Simulation summary

According to PET-OMat-S (machine-learned potential), RuPtNi2Ge4 (Pm) has a softest optical mode frequency at q = 0 (negative if unstable) of 87.71 cm^-1.